Simulation summary

Within vdW-DF-cx, trigonal Nb6CN2 (#149) (remark: doubtful: it includes the strain energy of another functional's geometry) is found to have a formation energy of -1.03 eV atom⁻¹.